First-principles data

Calculations on the Si-O bond-breaking step in wet etching of SiO2 (modeled by the SiF3-OSiH3 cluster) by liquid water (associative path, 1 extra explicit water, pure water) with PBE0-D3(BJ)/SMD//B3LYP-D4 (remark: this method missed its lab check) yield a G_rel of the reactant complex (RC) at 25 °C, with the infinitely separated reactants set to zero of 20.3 kJ/mol, a free energy of intermediate 1 (adduct) at 25 °C with respect to the separated reactants of 16.5 kJ/mol, a Gibbs energy ΔG at 25 °C of transition state 2 (2 hydrogen transfers) referenced to infinitely separated reactants of 52.2 kJ/mol, a ΔG(IM2) relative to isolated reactants (adduct, T = 25 °C) of 29.8 kJ/mol, a ΔG‡ for Si-O bond cleavage via TS3 measured from the separated reactants at 25 °C of 33.8 kJ/mol and a Gibbs free energy of the product complex relative to the separated reactants at 25 °C of 19.1 kJ/mol.
With HISS + transition-state theory with r2SCAN prefactors, we obtain for interstitial H in amorphous In-Ga-Zn oxide (In:Ga:Zn = 2:2:1) (168-atom sample no. 3) (remark: a learned potential made the glass; the activation energy is too high, to judge by measurements) a log10 D (cm²/s) at 100 °C, q = +1 of -18.8.
With DD-r2SCAN + one-dimensional multiphonon theory with HSE06 coupling, we obtain for an interstitial hydrogen atom neighboring niobium incorporated on the hafnium sublattice in m-HfO2 (net magnetization 1 μB (q = +1), 0 μB (q = 0), metastable geometry for q = +1) (remark: a lower electronic state was found; one vibration describes it poorly; near or past the s-wave limit, so it only shows fast capture; such values missed their lab check badly, and real capture can be far faster) a direct multiphonon-emission cross section for conduction-band electron capture at 300 K, q = +1 of 1.5e-12 cm².
With ωB97X-D3(BJ), we obtain for the transition state of the gas-phase abstraction Rh(EtCp)(CO)2 + Cl → Rh(cyclo[C(CH2CH2)CHCHCHCH])(CO)2 + HCl (doublet path) an imaginary frequency ν‡ (absolute value) of 916 cm⁻¹, a Hirshfeld fragment charge (first reactant) of 0.19 e and a Nα − Nβ on the first reactant fragment of 0.66.
With hybrid DFT (HSE06), we obtain for an oxygen vacancy neighboring titanium incorporated on the zirconium sublattice in monoclinic O2Zr [P2_1/c, monoclinic] (charge 0, spin 1, on the O site with 3 Zr at a mean 2.09 Å, about C1 symmetry, nucleus: O with 4 Zr at 2.13 to 2.31 Å, 6.09 Å from the atom with the most spin) a local p-channel spin population (PAW-sphere projection) of 0.005 electrons.
Calculations on the reaction N-H* + N-InMe2* → (N)2InMe* + CH4 (later ligand exchange; following N-H* + InMe3 → N-InMe2* + CH4; the grafted In is bonded to one N and two NH2 of the surface) on β-Si3N4(0001) with 6.0 NH2 and 6.0 NH per nm² (1.50 nm² cell) with r2SCAN+rVV10 (remark: this method missed its lab check on barriers) yield an Ea of 1.27 eV and a backward activation energy from the adsorbed product complex of 1.62 eV.
With DFT (r2SCAN), we obtain for a Ga atom (bonded to 4 O; to 5 O without the defect; 3.43 Å from the defect) at an O vacancy holding one H (charge -1; as H on metal; the missing O was bonded to 1 Ga and 2 Zn; nearest metals Zn at 1.3 Å, Zn at 2.0 Å, Ga at 2.7 Å, Ga at 3.2 Å and Ga at 3.4 Å) in amorphous Ga-Zn-O with Ga:Zn = 1:2 (remark: such values missed their lab check; a learned potential made the glass; metals trap two of the electrons, and in HSE06 such forms are almost never as stable as charge +1; the sign means little, as η is near 1) a C_Q (e²qQ/h) of ⁷¹Ga of 28.9 MHz and an EFG asymmetry parameter η of 0.98.
Calculations on the reaction Si-C + H2S → Si-SH + H-C of one molecule with one Si-C bond in CH2-bridged OSG (SiCOH) with CH2 at 25% of the bridging sites (modeled as Si32C16O48H32) (activated complex formed at one 1.85 Å bond taken as typical, where the attacked silicon bonds to 2 O and 2 C and the departing carbon to 2 H and 2 Si, making angles of 110°, 110° and 111° with the bond) with r2SCAN+rVV10 (remark: the glass is a bond-switching model) yield a net Bader charge of the silicon atom under attack of 2.95 e, a Bader charge on the leaving C atom of -1.18 e, a Bader effective charge of the S atom originating from the molecule of -0.55 e and an AIM charge on the hydrogen atom being transferred of 0.10 e.
Calculations on a surface Ga atom (bonded to 3 As, and to N of the adsorbate; 0.1 Å below the adsorbate-free surface's top heavy atom) beside the adsorbed product of the step NH3 → NH2* + H* (NH3 dissociates at a bond to H) on bare GaAs(110) (coverage 0.74 per nm²) with HSE06 ΔSCF on r2SCAN+rVV10 geometries (remark: its lab check passed, but had no case like this; its calibration, in a metal, may not carry over; the product may have lower forms) yield a Ga 2p3/2 core ionization energy (relative to the vacuum level of the surface with no adsorbate, calibrated using one experimental peak) of 1121.54 eV.
Calculations on a Ga atom (bonded to 5 O; 3.97 Å from the defect) at an O vacancy (charge 0; the missing O was bonded to 3 In and 1 Ga; nearest metals Ga at 1.6 Å, In at 2.0 Å, In at 2.6 Å, In at 2.6 Å and In at 3.6 Å) in a-In–Ga–Zn–O with cation ratio In:Ga:Zn = 3:2:1 with LAK on r2SCAN geometries (remark: such values missed their lab check; a learned potential made the glass) yield a C_Q (e²qQ/h) of ⁷¹Ga of -13.9 MHz.
With rev-vdW-DF2, we obtain for SiHCl3(ads) → SiCl3(ads) + H(ads) on Si-terminated CoSi2(111), CH2CHCH2-precovered at 6.3 nm⁻² (slab cell with a surface area of 1.12 nm²) (remark: this method missed its lab check on clean surfaces' barriers; the barrier may be too high, as the path starts above the reactants' lowest state; the surface itself rearranges; the layer rearranges into a higher form than its reference, and a lower one may exist; the search may have missed a lower arrangement of the layer; the barrier may be too low, as DFT didn't follow the whole path) an apparent activation energy relative to the gas-phase reactant of 1.74 eV.
With RPBE//r2SCAN+rVV10, we obtain for the reaction SnH4(g) → SnH3* + H* (dissociative adsorption) at the two atoms of one dimer (bare Si and bare Si) on bare Si(001)-2×1 surface (in-plane supercell area 2.36 nm²) (remark: not checked against measurements) a binding energy before reaction (negative if bound) of -0.08 eV.
Calculations on vacancy-mediated antimony diffusion in Si3Ti5 [P6_3/mcm, hexagonal] (from substitutional Sb on the Ti sublattice plus an Ti vacancy, the most stable pair having Sb on an Si site) with PBEsol on r2SCAN geometries (remark: not checked against measurements; an upper bound; activation energies built on it missed their lab check) yield an activation energy for migration in the [001] direction of 2.47 eV, an upper bound on the barrier to 3D long-range migration, Em of 3.19 eV and a maximum saddle-point energy of the dopant-moving jumps, with the lowest dopant–vacancy pair as zero of 0.75 eV.
With transition-state theory on r2SCAN+rVV10 with PBEsol's prefactor, we obtain for a single In adatom at an A step (with a square microfacet) of Rh(111) (remark: this method missed its lab check on barriers; the slab's magnetism may be an artefact; only a scale, as the barrier is under 3 kT) a terrace site-to-site jump frequency per path at 100 °C of 1.1e+11 s⁻¹, a terrace site-to-site jump frequency per path at 250 °C of 2.2e+11 s⁻¹ and a terrace site-to-site jump frequency per path at 400 °C of 3.2e+11 s⁻¹.
Calculations on an In atom (bonded to 5 O and 1 H; to 6 O without the defect; 1.91 Å from the defect) at interstitial H (charge -1; as H on metal; nearest metals In at 1.8 Å, In at 1.9 Å, Zn at 2.7 Å, Zn at 3.0 Å and In at 3.2 Å) in a-In–Ga–Zn–O with cation ratio In:Ga:Zn = 2:1:1 with DFT (r2SCAN) (remark: not checked against measurements; a learned potential made the glass; usually not the lowest form at this charge; without the cell's charged background, about 0.2 eV higher per unit of positive charge; with the core hole its sign may differ) yield an initial-state In 1s binding energy relative to the average for indium in the defect-free film of 0.04 eV and an initial-state In 1s core-level binding energy shift relative to the same atom in the defect-free structure of 0.42 eV.
Calculations on the band of the O-H stretch of OH bonded to In (2 modes per cell) at the reacting site before the step In-O-H* + HfCl4 → In-O-HfCl3* + HCl (earlier: InMe3 binds at O-H and loses Me as CH4, then H2O replaces the grafted group's Me with OH, releasing CH4 (twice)) on (101)-oriented alpha-cristobalite SiO2 with 4.9 Q3 Si-OH surface sites per nm² (1.6 nm² per periodic cell) with DFT (PBEsol) (remark: not checked against measurements; rough, from few k-points) yield an infrared band strength per cell, summed over the two in-plane axes of 110 km/mol.
Calculations on an O atom (bonded to 3 Ga at 1.87 to 2.09 Å) in a-In–Ga–Zn–O with cation ratio In:Ga:Zn = 1:4:1 (non-defective cell, melt-quench realization 4) with r2SCAN with semicore states (remark: such values missed their lab check; a learned potential made the glass) yield a ¹⁷O quadrupole coupling constant (C_Q) of 5.11 MHz.
With optB88-vdW on rev-vdW-DF2 geometries, we obtain for an ordered monolayer of the phosphonic acid C10H6F17O3P (R-PO(OH)2 → RPO3* + H2, R = 1H,1H,2H,2H-perfluorodecyl) on clean Co(0001) (3.17 molecules/nm², 1 per cell) (remark: not checked against measurements; noisy by about 0.05 eV) a substrate work function before coating of 5.24 eV.
Calculations on randomly distributed substitutional Cl on Mo sites in Mo3Si [Pm-3n, cubic] (Mo-site fraction 8%, overall site fraction 6.2/100, no phonons, direction-averaged) with LDA + Kubo-Greenwood on PBEsol geometries (remark: many defects may have changed form on relaxing) yield a residual (zero-temperature) resistivity of 86.2 μΩ·cm and a residual resistivity per unit defect concentration of 14 μΩ cm per % of sites.
With LDA on PBEsol geometries, we obtain for non-crystalline Ru60Al15O25 (melt-quench model) (remark: its elements have begun to separate, so it may depend on the cell's size; a learned potential made the glass) a g(EF) of 0.66 states/(eV atom).
With r2SCAN on HSE06 geometries, we obtain for Cu on Zn's site next to Na on Zn's site in wurtzite ZnO [P63mc] (charge -1, spin 1/2, about Cs symmetry, nucleus: O with 3 Zn at 1.95 to 1.97 Å and 1 Cu at 2.00 Å, 2.0 Å from the atom with the most spin, mean of 2 alike) (remark: in a test radical the isotropic part was over 25% off the all-electron value) a Fermi contact hyperfine coupling a_iso of ¹⁷O of -21.0 MHz and an anisotropic ¹⁷O hyperfine coupling constant b (A∥ = a + 2b) of -9.88 MHz.
With LC-ωPBE-D3(BJ)/SMD//B3LYP-D4, we obtain for the aqueous cleavage of the Si-Si bond of Si(OH)3-SiH2BH3⁻ (a cluster model of boron-doped silicon) by water (associative mechanism, in pure water, 3 extra water molecules treated explicitly) (remark: this method missed its lab check) a ΔG‡ at 25 °C (maximum rise in G from the reactants or any prior minimum) of 172.3 kJ/mol and a log10 of the reaction rate per bond in 1/s from the Eyring equation for pure water at 25 °C of -17.4.
Calculations on the reaction H2 → H* + H* (dissociative adsorption) on unpassivated monoclinic WO3(001) surface (in-plane supercell area 1.08 nm²) with RPBE//r2SCAN+rVV10 (remark: not checked against measurements) yield a binding energy before reaction (negative if bound) of 0.09 eV and a reaction energy ΔE, separated reactants → product of 1.44 eV.
Calculations on the gas-phase protolysis SiCl(CH3)2(N(CH3)2) + HCl → SiCl2(CH3)(N(CH3)2) + CH4 with ωB97X-D3(BJ) yield a ΔS‡ (298 K, 1 bar, singlet path, vs. separated reactants) of -151.4 J/(mol K) and a zero-point energy correction to the activation enthalpy from separated reactants (singlet pathway) of 7.7 kJ/mol.